Task: estimate the SOGGA result for AuSr2As (#225).
Answer: volume 26 Å³ per atom

Task: estimate the DFT (LDA) result for Pd2VTaSi4 (#123).
Answer: volume 13 Å³ per atom

Q: What does DFT (PBEsol) give for epsilon-Fe (+1.5% equibiaxial strain in (11-20)) (remark: without LO-TO splitting)?
A: The highest zone-center phonon is 312 cm⁻¹.

Q: What does rVV10 give for SnS2 (#4)?
A: The theoretical band gap is 1.1 eV.
When SnS2 (2H) is measured, the band gap is 2.18 eV.

Task: estimate the DFT (r2SCAN) result for zinc-blende ZnS (-3% biaxial strain in (111), no Poisson relaxation).
Answer: energy relative to the unstrained cell 23.02 meV/atom and mean in-plane stress, positive in tension -6.543 GPa

Q: What does DFT (r2SCAN) give for Ga2Al2SiO8 (#12)?
A: The mean electronic relative permittivity is 3.179 and the long-wavelength refractive index (mean over directions) is 1.783.

Q: What does DFT (PBEsol) give for Rh2MoW (#25)?
A: The longitudinal speed of sound in a polycrystal is 6.071 km/s, the transverse speed of sound in a polycrystal is 3.346 km/s and the elastic Debye temperature is 456.9 K.

Q: What does r2SCAN+D4 give for Al2Ga5As4Sb3 (#160) (-1.5% equibiaxial strain in (10-10))?
A: The energy relative to the unstrained cell is 4.933 meV/atom and the mean in-plane stress, positive in tension is -2.140 GPa.

Q: What does DFT (r2SCAN) give for CuAg2AsO4 (#82)?
A: The lowest optical phonon at the zone centre (negative if imaginary) is -64.28 cm⁻¹.

Task: estimate the DFT (LDA) result for In3Al3NP5 (P3m1) (+1.5% uniaxial strain along [1-100]).
Answer: energy relative to the unstrained cell 1.426 meV/atom and uniaxial stress, positive in tension 1.582 GPa

Task: estimate the r2SCAN+D3(BJ)-ATM result for K3Rb3Te2F2 (#69).
Answer: volume 31 Å³ per atom

Task: estimate the PBEsol+SOC result for PtCa4 (#10).
Answer: density of states within about 0.2 eV of the Fermi level 0.663 states/eV per atom

Q: What does EV93 give for Sr2CdO3 (I4/mmm)?
A: The theoretical band gap is 2.0 eV.

Task: estimate the SevenNet-l3i5 (machine-learned potential) result for Nb5TiN6 (#155).
Answer: shear modulus (Hill average) 168.2 GPa, Young's modulus (Hill average) 423.3 GPa, elastic constant C11 496.4 GPa, elastic constant C12 219.4 GPa, elastic constant C13 112.9 GPa and elastic constant C33 759.0 GPa

Task: estimate the hybrid DFT (HSE06) result for Zn3HgSeTe3 (#25) ([100]–[010] shear strain: +1.12%) (remark: without LO-TO splitting).
Answer: highest zone-center phonon 192 cm⁻¹

Q: What does DFT (r2SCAN) give for HfCs2Br6 (#166)?
A: The volume is 37 Å³ per atom.